Within r2SCAN+rVV10, the Ba$_{2}$SrSnSe$_{4}$(111) surface (space group P2/m) (terminated by Ba$_{2}$SrSnSe$_{4}$ over Ba$_{2}$SrSnSe$_{4}$) is found to have a calculated forbidden gap width at the crystal surface of 1.94 eV.

the MgCu2-type BaPd$_{2}$(100) surface (terminated by half a layer of Pd over Ba) was studied in r²SCAN, where its E$_{surf}$ equals 0.9 J/m².

O on P's site in In4As3P (space group Pmm2) (in the growth that favours it most) was studied in r2SCAN+rVV10 with HSE06 band edges, where its E$_{form}$ (E$_{F}$ at midgap) equals 1.53 eV.

Within r2SCAN with HSE06 band edges, As on Si's site in CdSiAsP (space group Cc) (in the growth that favours it most) is found to have a defect formation energy ΔH$_{D}$,q (q = +1, E$_{F}$ = E$_{V}$) of 0.23 eV, a defect formation energy ΔH$_{D}$,q (q = 0, E$_{F}$ = E$_{V}$) of 1.38 eV and a defect formation energy ΔH$_{D}$,q (q = -1, E$_{F}$ = E$_{V}$) of 2.88 eV.

Within r2SCAN+rVV10, Cu$_{2}$SnTe$_{2}$ (space group C2/c) is found to have an exfoliation energy (E$_{exf}$) of 21.4 meV/Å², an E$_{exf}$ per atom of 85 meV per atom and a monolayer ionization potential of 4.26 eV.

Within r2SCAN with HSE06 band edges, H at an interstitial site in CsBF$_{4}$ (cesium tetrafluoroborate) (space group Pnma) (at the allowed chemical potentials that minimize its formation energy) is found to have a defect formation energy ΔH$_{D}$,q (q = +1, E$_{F}$ = E$_{V}$) of -3.29 eV, a defect formation energy ΔH$_{D}$,q (q = 0, E$_{F}$ = E$_{V}$) of 3.29 eV and a defect formation energy ΔH$_{D}$,q (q = -1, E$_{F}$ = E$_{V}$) of 9.40 eV.

A Nb monovacancy in Au$_{3}$NbTe$_{4}$ (space group P$\bar{4}$3m) was studied in r2SCAN+rVV10 with HSE06 band edges (remark: further charges may be stable), where its unpaired electron number in the q = +1 state equals 0.00, its unpaired electron number in the q = -1 state equals 0.00, its unpaired electron number in the q = -2 state equals 1, its unpaired electron number in the q = -4 state equals 1 and its unpaired electron number in the q = -5 state equals 0.00.

the SrIrIn$_{2}$(001) surface (space group Cmcm) (terminated by In over SrIr) was studied in r²SCAN, where its WF equals 3.8 eV.

Within r2SCAN with HSE06 band edges, a native Y interstitial in Y(CN$_{2}$)F (space group P2$_{1}$/m) (in equilibrium with the host's decomposition products) is found to have an E$_{form}$ (E$_{F}$ at midgap) of 3.82 eV.

Cl on O's site in Li2(OH)I (space group Pnma) (in the growth that favours it most) was studied in r2SCAN with HSE06 band edges, where its E$_{form}$ (E$_{F}$ at midgap) equals 3.06 eV.

the SrBi$_{2}$O$_{4}$(100) surface (space group C2/m) (terminated by Bi over 2 O, from the bulk band edges) was studied in HSE, where its EA equals 1.5 eV.

Within r2SCAN with HSE06 band edges, a substitutional N impurity at the S site in ordered ZnSe$_{0.5}$S$_{0.5}$ (space group P$\bar{4}$m2) (at the allowed chemical potentials that minimize its formation energy) is found to have an E$_{form}$ (E$_{F}$ at midgap) of 1.62 eV.